α-cristobalite SiO2(101) surface with 4.9 single silanol groups per nm², band of the C-H stretch of CH bonded to two C and Hf (5 modes per cell) at the reacting site after the step O-Hf(C5H5)(NMe2)(OH)* + H2O → O-Hf(C5H5)(OH)2* + HNMe2 (earlier: HfCp(NMe2)3 binds at O-H and loses NMe2 as HNMe2, then H2O replaces the grafted group's NMe2 with OH, releasing HNMe2), 1.6 nm² supercell; r2SCAN+rVV10 (remark: not checked against measurements; the product may have lower forms); integrated IR absorption intensity per cell, polarised along the surface normal 0.3 km/mol